Simulation summary

[DFT (r2SCAN)] B diffusion along the symmetric tilt grain boundary of hcp Ru with boundary plane (11-22) and tilt axis [1-100] (remark: this method missed its lab check): E_segr vs the solute in its ground-state site in bulk Ru (<0 = bound) = -1.52 eV